{"formula": "double perovskite Ba2CoWO6", "case": "indium-on-cobalt substitution (In_{Co}), sublattice concentration 1/4", "xc": "PBE", "remark": "doubtful: it includes the strain energy of another functional's geometry", "substitution energy [eV]": -1.08}